First-principles data

Compound & Symmetry & Case & Theory & Remark & Result \\
\hline
wurtzite ZnO with 4.17% Ca on the cation sublattice & - & zero external stress, random alloy modelled by one Zn$_{46}$Ca$_{2}$O$_{48}$ SQS & DFT-LDA & not checked against measurements & electromechanical coupling kt² 8.7 % \\
gas-phase oxidative addition Ru(chd)(CO)2 + HCl → RuH(chd)Cl(CO)2 & - & chd: 1,3-cyclohexadiene & r²SCAN-D4//ωB97X-D3(BJ) & the same calculation in ωB97M-V missed its lab check on transition metals' reaction enthalpies; the path may end in a higher isomer of the product & reaction enthalpy at 298 K -99.8 kJ/mol \\
Co adatom on free-standing 1L 1H-MoSe$_{2}$ with a MoSe6 nanopore (one Mo and all six Se bonded to it absent) & - & - & r²SCAN+rVV10 & this method missed its lab check; includes a lasting relaxation of the sheet; the empty opening is metastable & binding energy (at its deepest site, against the free atom, positive if bound) 5.43 eV; energy relative to bulk Co (at its deepest site) -0.53 eV; energy relative to an adatom on the pristine sheet (at its deepest site) -3.43 eV \\
initially clean AlN(10$\bar{1}$0) with 3.2 nm⁻² of N replaced, each by 3 F & - & reaction N(surface) + 3 HF(g) → 3 F(surface) + NH3(g), simulation cell with a 0.93 nm² cross-section parallel to the surface & HSE06//r²SCAN+rVV10 & not checked against measurements & mean reaction energy (from zero up to this coverage) -5.72 eV; mean reaction energy (from 2.2 per nm² up to this coverage) -4.76 eV \\
gaseous TeMe(SiH3) & - & name: methyl(silyl)tellurium & binary-encounter-Bethe (BEB) theory on Hartree-Fock orbitals with an ωB97M-V threshold & not checked against measurements & total electron-impact ionization cross section at 10 eV 0.660 Å²; total electron-impact ionization cross section at 12 eV 1.66 Å²; total electron-impact ionization cross section at 15 eV 3.53 Å²; total electron-impact ionization cross section at 20 eV 6.60 Å²; total electron-impact ionization cross section at 30 eV 10.5 Å²; total electron-impact ionization cross section at 50 eV 12.7 Å² \\
tetragonal CuAl$_{2}$ (copper dialuminide) & #140 & interstitial B diffusion, highest-energy TS for 3D migration, B coordination: 2 Al + 2 Cu & r2SCAN meta-GGA & - & Bader charge of B -1.51 e; Bader volume of B 14.6 Å³ \\
surface reaction Al(CH$_{3}$)$_{2}$ClI(a) → Al(CH$_{3}$)ClI(a) + CH$_{3}$(a) over Al-terminated TiAl(110) (γ phase) & - & - & harmonic transition-state theory on optB88-vdW//rev-vdW-DF2 & the same calculation in rev-vdW-DF2 missed its lab check on barriers & log10 of the forward rate constant in s⁻¹ (200 °C) 0.3; log10 of the forward rate constant in s⁻¹ (300 °C) 2.5; log10 of the forward rate constant in s⁻¹ (400 °C) 4.0; log10 of the backward rate constant in s⁻¹ (300 °C, per site at unit coverages) 1.0 \\
amorphous InGaZnO_x (In/Ga/Zn molar ratio 10/1/1) & - & In atom (bonded to 6 O at 2.12 to 2.41 Å), non-defective cell, melt-quench realization 3 & LAK on r²SCAN geometries & such values missed their lab check, which had only other elements; a learned potential made the glass & quadrupole coupling C_Q of ¹¹⁵In -224 MHz \\
amorphous InGaZnO_x (In/Ga/Zn molar ratio 3/1/2) & - & O atom (bonded to 2 In and 2 Zn; 3.52 Å from the defect) at interstitial H (charge -1; as a hydroxyl; nearest metals Ga at 2.4 Å, In at 2.6 Å, In at 2.7 Å, Zn at 3.3 Å and In at 3.6 Å) & HSE06 on r²SCAN geometries & such values missed their lab check; a learned potential made the glass; it may ionize in a larger cell; metals trap two of the electrons, and in HSE06 such forms are almost never as stable as charge +1 & quadrupole coupling C_Q of ¹⁷O 4.14 MHz \\
one added water molecule (whole or as two hydroxyls) in amorphous In-Zn oxide (In:Zn = 1:5) & - & charge 0, as two hydroxyls, with O bonded to Zn at 1.94 Å, Zn at 2.08 Å, Zn at 2.12 Å, and O bonded to Zn at 1.95 Å, Zn at 1.99 Å, Zn at 2.44 Å & r2SCAN meta-GGA & a learned potential made the glass & highest harmonic wavenumber of the defect's atoms, with the host held 3426 cm-1; mean Bader charge of that O -1.29 e \\
Pca2₁ ZrO$_{2}$ with 6.25% Si on the cation sites & - & (001) thin film under -3% biaxial strain, one quasirandom Zr$_{30}$Si$_{2}$O$_{64}$ supercell & r²SCAN+rVV10 & - & volume per cation site 32.55 Å³; mean polar displacement of the anions from their fluorite sites 0.284 Å; mean in-plane stress (positive if tensile) -10.8 GPa \\
single adatom of Mo on Cu(100) with one quarter of its top-layer sites taken by Ta & - & - & GGA-PBEsol & not checked against measurements; the adatom is metastable, as it's lower once it enters or rearranges the surface; it may sink or react before it hops; the adatom is partly embedded, or the surface buckles under it; the added element's arrangement is assumed & hopping diffusion barrier in the easiest direction 1.161 eV; barrier for exchange with a surface atom 0.249 eV \\
decomposition of chemisorbed or physisorbed TiI4 to surface-bound TiI3 and I on N/Ti-terminated TiN(100) & - & - & RPBE//rev-vdW-DF2 & an adsorbed state has a lower form, perhaps behind a barrier; DFT didn't follow the whole path & activation barrier from the adsorbed reactant 0.19 eV \\
gas-phase reaction PtBr4 → PtBr3 + Br & - & - & PBE0-D3(BJ) & not checked against measurements; the functionals disagree widely; a ground state's spin is unsure & bond dissociation enthalpy at 298 K 160.4 kJ/mol; reaction entropy at 298 K and 1 bar 143 J/(mol K) \\
non-crystalline HfO$_{2}$ carrying 6.7 OH per nm² of surface & - & O atom (bonded to H and C; donating an H bond to O) of intact adsorbed HCOOH, surface concentration Γ = 0.84 nm⁻² & r²SCAN+rVV10 & one small patch, and a learned potential made the glass; at best metastable, as a reacted form is lower & bond length O-H 1.06 Å; bond length O-C 1.29 Å; hydrogen-bond length from H to its acceptor (donated to O) 1.43 Å; height above the adsorbate-free surface's top heavy atom -0.9 Å \\
CoCl$_{2}$(10$\bar{1}$4) with a single CoCl$_{2}$ unit added & - & reaction Co(acac)* + Cl* → CoCl(acac)(g) at the added Co atom (originally bonded to 4 Cl), simulation cell with a 1.49 nm² cross-section parallel to the surface & rev-vdW-DF2//r²SCAN+rVV10 & not checked against measurements & desorption energy of the etch product 1.50 eV \\
Ge⁻ production from gas-phase GeF by electron attachment with F atom loss & - & - & CCSD(T)//ωB97X-D3(BJ) & not checked against measurements & thermochemical threshold energy at 0 K 3.96 eV \\
ligand-exchange pathway from MoOCl$_{4}$ + Al(CH$_{3}$)$_{3}$ to MoO(CH$_{3}$)Cl$_{3}$ + Al(CH$_{3}$)$_{2}$Cl in the gas phase & - & - & ωB97M-V//ωB97X-D3(BJ) & not checked against measurements & transition-state enthalpy at 298 K (relative to the separated reactants, singlet path, step 1 of 2) -41.6 kJ/mol \\
Mn on W's site beside a vacancy of S in free-standing monolayer 2H-WS2 & - & - & rev-vdW-DF2 & its spin or shape changed in this method; a lower bound, as the guest's own compounds aren't counted; not checked against measurements & formation energy when neutral (W-rich, with Mn from α-Mn) 2.59 eV; formation energy when neutral (S-rich, with Mn from α-Mn) 1.35 eV \\
clean C54-TiSi$_{2}$(001) & - & surface Ti atom (bonded to 8 Si, and to C of the adsorbate; level with the adsorbate-free surface's top heavy atom) beside reacted GaEt3 (split into C4H10Ga (on Si and Ti) and C2H5 (on Si and Ti)), surface concentration Γ = 0.64 nm⁻² & PBEsol ΔSCF on r²SCAN+rVV10 geometries & its lab check passed, but had no case like this; the thin slab distorts; the surface is metastable, as it has a lower form; other products may be lower & core-level Ti 2p3/2 binding-energy shift (relative to the substrate's own line) 0.37 eV \\
clean Mo(110) surface & - & inhibitor layer of methanesulfonic acid (bound by MeSO3H → CH3SO3* + ½ H2), cell footprint 1.54 nm² & r²SCAN+rVV10 & this method missed its lab check on layers' densities and losses & reaction energy per added molecule (from 0 to 0.7 per nm²) -2.76 eV; reaction energy per added molecule (from 0.7 to 1.3 per nm²) -2.75 eV; reaction energy per added molecule (from 1.3 to 2 per nm²) -2.81 eV; reaction energy per added molecule (from 2 to 2.6 per nm²) -2.66 eV; reaction energy per added molecule (from 2.6 to 3.3 per nm²) -2.75 eV; reaction energy per added molecule (from 3.3 to 3.9 per nm²) -2.81 eV \\
Na adatom on free-standing 1H-MoSe$_{2}$ monolayer with a Mo monovacancy & - & in its adsorbed configuration & r²SCAN+rVV10 & - & Bader charge of Na 0.89 e; Hirshfeld moment of Na 0.00 μB; net spin moment 1 μB; shortest Na-Se distance 2.80 Å \\
Sc/W co-substituted Pca2₁ HfO$_{2}$ (Sc on 6.25% of cation sites, W on 3.12% of cation sites) & - & zero external stress, random alloy modelled by one Hf$_{29}$Sc$_{2}$WO$_{64}$ SQS & r²SCAN+rVV10 & - & volume per cation site 32.98 Å³; mean polar displacement of the anions from their fluorite sites 0.283 Å \\
InGaZnO$_{4}$ in the amorphous phase & - & Ga atom (neighbours O at 1.79, 1.89 and 1.96 Å; H at 1.61 Å; nearest metal Zn at 2.68 Å; 1.61 Å from the defect) at interstitial H (charge -1; as H on metal; nearest metals Ga at 1.6 Å, Zn at 1.7 Å, In at 2.9 Å, Zn at 3.0 Å and Zn at 3.5 Å) & r2SCAN meta-GGA & such values missed their lab check; a learned potential made the glass; usually not the lowest form at this charge; includes a lasting rearrangement of the glass; the sign means little, as η is near 1 & quadrupole coupling C_Q of ⁷¹Ga 26.2 MHz; field-gradient asymmetry η 0.90 \\